Calculated properties

## ordered Ga0.75Al0.25 (Cm, no. 8)
r²SCAN results
formation enthalpy: 0.03 eV atom⁻¹

## ZnSi3P2 (I-4m2, no. 119)
r²SCAN results
formation enthalpy: -0.21 eV atom⁻¹

## Ti2InN (R-3m, no. 166), (0001)-oriented surface
r²SCAN results
surface formation energy: 1.77 J/m²

## KAg3Sn4Ge3Si3As12 (C2, no. 5)
r²SCAN+rVV10 results
ρ: 5.33 g/cm^3
E_compound − E_competing phases: 56 meV/atom
E_coh per atom: 3.46 eV atom⁻¹

## Cs4CdGa12Sb6P4 (I-43m), temperature: 900, bands: hse06, carriers: electrons, doping: 19
strained cells' levels (r²SCAN, without spin-orbit coupling) results
electron deformation potential: 3.2 eV

## SrMg2Mo3O12 (R-3c, no. 167), (11-26)-oriented surface
r²SCAN results
surface formation energy: 0.51 J/m²

## YAlSi (Cmcm, no. 63)
r²SCAN results
formation enthalpy: -0.67 eV atom⁻¹

## L10 NiCu (P4/mmm)
r²SCAN results
maximum atomic magnetic moment μ_max: 0.37 Bohr magnetons
magnetization: 0.19 T
magnitude of the spin polarisation of the Fermi-level density of states: 57 %
FM stabilisation energy against the most favourable competing order: 7 meV per magnetic atom